Simulation summary

trigonal Y2Se3 [P-3m1, trigonal], +2.25% shear strain between [1-100] and [0001]
functional: GW (G0W0 from PBEsol)
calculated energy band gap: 1.93 eV

monoclinic C14H24Ge2 [C2/m, monoclinic]
functional: TASK
calculated energy band gap: 5.54 eV

monoclinic SnS2O8 [C2/m, monoclinic]
functional: DFT-HSE06
calculated energy band gap: 4.88 eV

rhombohedral Sn2BiNbO6 [R3, rhombohedral], +3% uniaxial strain along [11-20]
functional: DFT-HSE06
calculated energy band gap: 2.64 eV